{"formula": "splitting of surface-bound BOC(CH3)(CHC(CH3)(O)) into surface-bound acac and one B adatom on the (110) face of Mo", "case": "acac: acetylacetonate", "xc": "harmonic transition-state theory on rev-vdW-DF2", "remark": "this method missed its lab check on barriers", "log10(kf/s⁻¹) at 200 °C": 1.7, "log10(kf/s⁻¹) at 300 °C": 3.5, "log10(kf/s⁻¹) at 400 °C": 4.8, "log10(k_rev/s⁻¹) at 300 °C, per site at unit coverages": 1.8}
{"formula": "surface decomposition of SiI4* to SiI3* + I* on the Si termination of tetragonal-phase MoSi2(112)", "xc": "harmonic transition-state theory on optB88-vdW//rev-vdW-DF2", "remark": "the same calculation in rev-vdW-DF2 missed its lab check on barriers; an adsorbate has partly split; the saddle is mainly another motion than the bond's breaking", "log10(kf/s⁻¹) at 200 °C": 5.8, "log10(kf/s⁻¹) at 300 °C": 7.0, "log10(kf/s⁻¹) at 400 °C": 7.8}
{"formula": "reaction Ir(EtCp)(chd)* → Ir(cyclo[CH2CHCHCHCHCH])(EtCp)* + H* on Ir(111) precovered with 7.4 O per nm²", "case": "1.61 nm² cell, chd: 1,3-cyclohexadiene", "xc": "harmonic transition-state theory on rev-vdW-DF2", "remark": "this method missed its lab check on clean surfaces' barriers; includes a transfer of charge that depends on the cell, and is probably overstated; an adsorbed state may be short-lived; may be too fast, as any rise to the separated fragments isn't counted", "log10(kf/s⁻¹) at 200 °C": 8.4, "log10(kf/s⁻¹) at 300 °C": 9.1, "log10(kf/s⁻¹) at 400 °C": 9.6}
{"formula": "reaction Ti(N(CH3)2)2(HCl)(NH2)* → Ti(N(CH3)2)2(NH2)* + HCl* on N/Ti-terminated TiN(100)", "xc": "harmonic transition-state theory on optB88-vdW//rev-vdW-DF2", "remark": "the same calculation in rev-vdW-DF2 missed its lab check on barriers; only an estimate, as no saddle converged; a reactant or product has no intact minimum; further bonds break past the saddle", "log10(kf/s⁻¹) at 200 °C": 11.2, "log10(kf/s⁻¹) at 300 °C": 11.7, "log10(kf/s⁻¹) at 400 °C": 12.0}
{"formula": "elementary step Ru(C2H5)* + * → Ru(C2H4)* + H* on Ru(0001)", "xc": "harmonic transition-state theory on RPBE//rev-vdW-DF2", "remark": "the barrier may be too low, as DFT didn't follow the whole path", "log10(kf/s⁻¹) at 200 °C": 11.4, "log10(kf/s⁻¹) at 300 °C": 11.6, "log10(kf/s⁻¹) at 400 °C": 11.7, "log10(k_rev/s⁻¹) at 300 °C, per site at unit coverages": 13.1}
{"formula": "the reaction AlCl2I* → AlClI* + Cl* on Al-terminated Al3Ti(110)", "xc": "harmonic transition-state theory on r2SCAN+rVV10//rev-vdW-DF2", "remark": "the same calculation in rev-vdW-DF2 missed its lab check on barriers", "log10(kf/s⁻¹) at 200 °C": 10.3, "log10(kf/s⁻¹) at 300 °C": 10.8, "log10(kf/s⁻¹) at 400 °C": 11.1, "log10(k_rev/s⁻¹) at 300 °C, per site at unit coverages": 11.7, "log10 of the reactive sticking coefficient at 300 °C": 0.0}
{"formula": "formation of MoO2(NH)Br2* and H* from MoO2(NH2)Br2* on the Mo/N-terminated β-Mo2N(001) slab", "xc": "harmonic transition-state theory on rev-vdW-DF2", "remark": "this method missed its lab check on barriers", "log10(kf/s⁻¹) at 200 °C": -2.0, "log10(kf/s⁻¹) at 300 °C": 0.7, "log10(kf/s⁻¹) at 400 °C": 2.6, "log10(k_rev/s⁻¹) at 300 °C, per site at unit coverages": 2.5}
{"formula": "IrF5* dissociation to IrF4* + F* on the IrAl(110) surface exposing both Al and Ir", "xc": "harmonic transition-state theory on r2SCAN+rVV10//rev-vdW-DF2", "remark": "the same calculation in rev-vdW-DF2 missed its lab check on barriers", "log10(kf/s⁻¹) at 200 °C": 9.6, "log10(kf/s⁻¹) at 300 °C": 10.2, "log10(kf/s⁻¹) at 400 °C": 10.6, "log10(k_rev/s⁻¹) at 300 °C, per site at unit coverages": -0.4}